When a neutral oxygen-site vacancy (VO) (next to 6 Mg) in magnesium copper oxide Mg3CuO4 (Pm-3m, No. 221) (32-atom cell, from the pure elements) is calculated with r2SCAN, the defect formation energy is 7.27 eV.

We ran PET-OMat-S (machine-learned potential) on a neutral Li vacancy in Li3SbTe4 (P-43m) (32-atom cell, from the pure elements) and found that its defect formation energy is 2.39 eV.

We ran r2SCAN on a neutral palladium interstitial (Pd_i) in L12 LaPd3 (32-atom cell, Pd-rich) and found that its defect formation energy is -0.05 eV.

When neutral antisite tellurium on the iridium sublattice (TeIr) in IrTe2 (iridium ditelluride) (Pa-3, No. 205) (24-atom cell, Te-rich) is calculated with MACE-MPA-0 (machine-learned potential), the defect formation energy is 2.49 eV.

We ran PBE+D3 on a neutral oxygen-site vacancy (VO) in rutile tin(IV) oxide (24-atom cell, Sn-rich) and found that its defect formation energy is 1.45 eV.

When a neutral S vacancy in CoS2 (Pa-3) (24-atom cell, Co-rich) is calculated with PET-OMat-S (machine-learned potential), the defect formation energy is 0.49 eV.

We ran SevenNet-0 (machine-learned potential) on neutral interstitial hydrogen (H_i) in hafnium titanium oxide Hf3TiO8 (I-42m, No. 121) (24-atom cell, from the pure elements) and found that its defect formation energy is 1.41 eV.

We ran MACE-MPA-0 (machine-learned potential) on neutral antisite selenium on the germanium sublattice (SeGe) in SnGeSe4 (P-3m1, No. 164) (24-atom cell, from the pure elements) (remark: doubtful: it includes the strain energy of another functional's geometry) and found that its defect formation energy is 0.90 eV.

When a neutral tellurium-site vacancy (VTe) in 2H-molybdenum(IV) telluride (24-atom cell, Mo-rich) is calculated with PET-OMAD-S (machine-learned potential) (remark: doubtful: it includes the strain energy of another functional's geometry), the defect formation energy is 2.53 eV.

When a neutral N interstitial in SrIr2 (Fd-3m) (24-atom cell, Sr-rich) is calculated with r2SCAN, the defect formation energy is 0.16 eV.

We ran PET-OMat-S (machine-learned potential) on a neutral tin interstitial (Sn_i) in Sn3Ge2SiN8 (Pm, No. 6) (28-atom cell, from the pure elements) and found that its defect formation energy is 2.19 eV.

When a neutral Sb-on-As antisite (next to 3 Al and 1 In) in In4AlAs2Sb3 (Cm) (30-atom cell, from the pure elements) is calculated with PBEsol, the defect formation energy is 0.12 eV.

We ran PBEsol on neutral antisite rhodium on the silicon sublattice (RhSi) (5-fold site) in lanthanum rhodium silicide LaRhSi3 (I4mm, No. 107) (25-atom cell, from the pure elements) (remark: doubtful: a label or description may not fit the structure that was computed) and found that its defect formation energy is -0.16 eV.

We ran PBEsol on a neutral Al vacancy (4-fold site) in InGaAl2O6 (Cm) (30-atom cell, from the pure elements) and found that its defect formation energy is 12.21 eV.

We ran r2SCAN on neutral antisite nitrogen on the carbon sublattice (NC) in Na5C3N6 (Im-3m, No. 229) (28-atom cell, from the pure elements) (remark: doubtful: it includes the strain energy of another functional's geometry) and found that its defect formation energy is -0.29 eV.

We ran PBEsol on a neutral nitrogen-site vacancy (VN) (site 1 of 3) in Ga5AlN5P (R3, No. 146) (24-atom cell, from the pure elements) and found that its defect formation energy is 3.03 eV.

We ran PBEsol on a neutral H interstitial in CaZn2P2 (P-3m1) (30-atom cell, from the pure elements) and found that its defect formation energy is 1.54 eV.

When a neutral barium-site vacancy (VBa) in BaTiO3 (barium metatitanate) (Pm, No. 6) (30-atom cell, from the pure elements) is calculated with MACE-MPA-0 (machine-learned potential), the defect formation energy is 8.26 eV.

When a neutral lithium-site vacancy (VLi) in Na2Li2Ba3SrH12 (P-4m2, No. 115) (40-atom cell, from the pure elements) is calculated with PBE+D3 (remark: doubtful: it includes the strain energy of another functional's geometry), the defect formation energy is 3.79 eV.

When a neutral tin-site vacancy (VSn) in MgCuSn intermetallic (F-43m, No. 216) (24-atom cell, from the pure elements) is calculated with PET-OMat-S (machine-learned potential), the defect formation energy is 2.13 eV.

When a neutral oxygen-site vacancy (VO) (site 3 of 3) in SnSi2O6 (C2, No. 5) (36-atom cell, from the pure elements) is calculated with SCAN (remark: doubtful: it includes the strain energy of another functional's geometry), the defect formation energy is 3.89 eV.

We ran PBE on a neutral Cd vacancy in Cd2ZnS3 (Imm2) (30-atom cell, from the pure elements) (remark: doubtful) and found that its defect formation energy is 3.96 eV.

We ran PET-OMAD-S (machine-learned potential) on a neutral Se vacancy in MoOSe (P213) (24-atom cell, from the pure elements) and found that its defect formation energy is 1.44 eV.

We ran PW91 on a neutral nitrogen-site vacancy (VN) in rock-salt titanium(III) nitride (32-atom cell, N-rich) (remark: doubtful: it includes the strain energy of another functional's geometry) and found that its defect formation energy is 2.72 eV.